At the PET-MAD-S 1.6 (machine-learned potential) level, monoclinic AlAs2BGaN in Cm (remark: doubtful: the cell and its end members may not have kept one structure) shows a formation energy referenced to the P3m1 phases of GaB2NAs2 and GaAl2NAs2 of 101.1 meV atom⁻¹.